Within TASK, an O vacancy with added 2 H near the interface of SiO2 on the polar faces of 4H-SiC (a-SiO2, 3.1 Å from interface 1 with the Si-terminated (0001) face of 4H-SiC) (remark: one site in one model; one charge is only metastable; the passivant doesn't stay bonded at the defect; the same calculation in HSE06 missed its lab check) is found to have a transition level above valence band of 4H-SiC (+4/+3) of -0.15 eV, a transition level above valence band of 4H-SiC (+4/+2) of -1.81 eV and a transition level above valence band of 4H-SiC (+3/+2) of -3.48 eV.